According to PBE0-D3(BJ)//ωB97X-D3(BJ), SiH3N(CH3)2 + Si2H6 → CH3N(CH3)SiH2SiH3 + SiH4 (silylation, gas phase) (remark: not checked against measurements) has a ΔH_rxn at 298 K of 3.4 kJ/mol. According to rev-vdW-DF2//PBE0-D3(BJ), the gas-phase reaction cyclo[C(CH2CH3)CH2CH2CHCHCH] → cyclo[C(CH2)CH2CH2CHCHCH] + CH3 has an enthalpy of reaction at 298 K of 270.9 kJ/mol. At the PW6B95-D3(BJ)//ωB97X-D3(BJ) level, the gas-phase protolysis Ru(EtCp)2 + CH3OH → Ru(CH3O)(EtCp) + EtCpH (EtCpH: 1-ethylcyclopentadiene) (remark: the same calculation in ωB97M-V missed its lab check on transition metals' reaction enthalpies) shows a ΔH_rxn at 298 K of 256.1 kJ/mol. At the PBE0-D3(BJ) level, the gas-phase reaction ZnEt2 → ZnHEt + C2H4 (remark: not checked against measurements) shows an enthalpy of reaction at 298 K of 115.1 kJ/mol and an entropy change of the reaction at 298 K and 1 bar of 139 J/(mol K). According to r2SCAN+rVV10//PBE0-D3(BJ), the gas-phase reaction TiCl4 → TiCl3 + Cl has an enthalpy of reaction at 298 K of 406.1 kJ/mol. At the rev-vdW-DF2//PBE0-D3(BJ) level, the gas-phase reaction Pt(PF3)4 → Pt(PF3)3 + PF3 (remark: not checked against measurements) shows an enthalpy of reaction at 298 K of 93.1 kJ/mol. At the CCSD(T)//PBE0-D3(BJ) level, the gas-phase reaction Al(Me-amd)I2 → Al(CH3NC(CH3)NCH2)I2 + H (Me-amd: N,N'-dimethylacetamidinate) (remark: not checked against measurements) shows an enthalpy of reaction at 298 K of 375.5 kJ/mol. According to PW6B95-D3(BJ)//ωB97X-D3(BJ), the bimolecular gas-phase abstraction step SiH3 + PtF6 → SiH3F + PtF5 (remark: the same calculation in ωB97M-V missed its lab check on transition metals' reaction enthalpies; strong spin-orbit coupling is left out) has a ΔH_rxn at 298 K of -430.5 kJ/mol. According to CCSD(T)//PBE0-D3(BJ), the gas-phase reaction Al(CH3CH(CH3)O)(CH3)2 → Al(CH3CH(CH3)O)(CH3) + CH3 (remark: not checked against measurements) has an enthalpy of reaction at 298 K of 344.6 kJ/mol. At the PW6B95-D3(BJ)//ωB97X-D3(BJ) level, the gas-phase protolysis Ni(acac)2 + CH3OH → Ni(CH3O)(acac) + Hacac (Hacac: acetylacetone (enol), acac: acetylacetonate) (remark: the same calculation in ωB97M-V missed its lab check on transition metals' reaction enthalpies; a ground state's spin is unsure) shows a ΔH_rxn at 298 K of 101.6 kJ/mol. According to r2SCAN+rVV10//PBE0-D3(BJ), the gas-phase reaction cyclo[C(CH3)CH2CH2CH2CH] → MeCpH + H2 (MeCpH: 1-methylcyclopentadiene) (remark: not checked against measurements) has an enthalpy of reaction at 298 K of 102.5 kJ/mol. According to ωB97M(2)//PBE0-D3(BJ), the gas-phase reaction cyclo[CH(CH3)CH2CH2CH2CH2CH2] → cyclo[C(CH3)CH2CH2CH2CH2CH2] + H (remark: not checked against measurements) has an enthalpy of reaction at 298 K of 408.6 kJ/mol. According to CCSD(T)//PBE0-D3(BJ), the gas-phase reaction ZrCl3(StBu) → ZrCl3(SH) + Me2C=CH2 (remark: not checked against measurements) has an enthalpy of reaction at 298 K of 81.7 kJ/mol. At the ωB97M-V//PBE0-D3(BJ) level, the gas-phase reaction MoBr4 + NH3 → MoBr3(NH2) + HBr (remark: not checked against measurements) shows an enthalpy of reaction at 298 K of 48.3 kJ/mol, a ΔG_rxn at 298 K and 1 bar of 42 kJ/mol, a ΔG_rxn at 500 K and 1 bar of 35 kJ/mol and a ΔG_rxn at 700 K and 1 bar of 28 kJ/mol. According to ωB97M(2)//PBE0-D3(BJ), the gas-phase reaction W(NtBu)2(OiPr)2 → W(NtBu)2H(OiPr) + Me2CO (remark: not checked against measurements) has an enthalpy of reaction at 298 K of 144.9 kJ/mol. At the CCSD(T)//ωB97X-D3(BJ) level, the gas-phase reaction Si(CH3)3(N(CH3)2) + cyclo[NHSiH2NHSiH2] → Si(CH3)3(cyclo[NSiH2NHSiH2]) + HN(CH3)2 (second reactant: a molecular model of a silazane ring of two Si; surface modeled: silicon nitride) (remark: not checked against measurements; a structure keeps a stray imaginary mode) shows a ΔH_rxn at 298 K of -28.3 kJ/mol.